Calculated properties

RbHgNO3Cl2 in P63/mmc; GGA-PBEsol; electron effective mass m*: 1.04 m_0
monoclinic Ti$_{4}$SnS$_{10}$ in C2/m, at the lattice parameters of Hf$_{4}$SnS$_{10}$; rev-vdW-DF2; electron effective mass m*: 0.80 m_0
rhombohedral Bi$_{2}$RuAlO$_{6}$ in R$\bar{3}$m, at the lattice parameters of Bi$_{2}$RuFeO$_{6}$; PBEsol+U; DOS within ~0.2 eV of E$_{F}$: 0.338 states/eV per atom; spin polarisation near the Fermi level: -91.99 %; largest on-site spin moment: 0.799 μB
rhombohedral Ba$_{3}$ZnSe$_{4}$ in R$\bar{3}$c, +0.8% [0001] uniaxial strain; GGA-PBEsol; average volume per atom: 32 Å³/atom
monoclinic Mo$_{3}$S$_{4}$Se$_{2}$ in Cm, under biaxial strain of +1.5% in the (001) plane; OFR2 (remark: doubtful); electron effective mass m*: 0.68 m_0
Cs4AuH3 in Pmm2; PBEsol+D3 (remark: doubtful: it includes the strain energy of another functional's geometry); energy difference ΔE with respect to the Pmmm ordered configuration: -0.052 meV per atom
cubic stannous selenide in F$\bar{4}$3m; rev-vdW-DF2; E$_{f}$: -0.2 eV/atom [expt.: SnSe (Pnma): formation enthalpy = -0.488 eV/atom (298 K)]
cubic LiTiRhPb in F$\bar{4}$3m; PET-OMat-S (machine-learned potential) (remark: without LO-TO splitting); highest-frequency Γ mode without LO–TO splitting: 368 cm^-1
monoclinic Rb$_{2}$SrSn$_{2}$S$_{4}$ in C2/m, under biaxial strain of +1% in the (001) plane; evGW@r2SCAN; computed minimum direct band gap: 2.142 eV
monoclinic ZrPtS$_{3}$Se in Pm; rev-vdW-DF2 (remark: doubtful); electron effective mass m*: 0.44 m_0
tetragonal Rb$_{2}$ZnSnTe$_{4}$ in I$\bar{4}$2m; PET-OMAD-S+D3(BJ) (machine-learned potential); single-crystal elastic constant C44: 16.01 GPa; Poisson's ratio (Hill): 0.236; polycrystalline longitudinal elastic wave velocity v$_{l}$: 2.794 km/s; v$_{t}$ (polycrystal): 1.643 km/s; θ$_{D}$ from elastic constants: 172.3 K
monoclinic HfTi$_{2}$Zn$_{2}$Al$_{2}$ in C2/m, under biaxial strain of +1.5% in the (001) plane; HSE06; DOS within ~0.4 eV of E$_{F}$: 0.517 states/eV per atom; ΔE vs. the undeformed cell: 5.230 meV per atom; average of the two in-plane principal stresses (tension taken as positive): 3.346 GPa
trigonal MnBi$_{2}$O$_{6}$ in P$\bar{3}$1m; r²SCAN; E$_{f}$: -1.1 eV/atom
hexagonal USn in P6$_{3}$/mmc; PBEsol+SOC; DOS within ~0.2 eV of E$_{F}$: 2.465 states/eV per atom; largest on-site spin moment: 2.241 μB; largest magnitude of the atomic orbital moment μ$_{L}$: 1.281 μB; relative total energy (P4/mmm phase taken as zero): 403.2 meV per atom
cubic ordered Hf$_{3}$Ge$_{0.5}$Si$_{0.5}$ in Pm$\bar{3}$; r²SCAN; E$_{f}$: -0.2 eV/atom
trigonal Ta$_{2}$TiSiC$_{4}$ in P3m1, ordering with P3m1 symmetry, 30% of pairs unlike; HSE06; DOS within ~0.4 eV of E$_{F}$: 0.272 states/eV per atom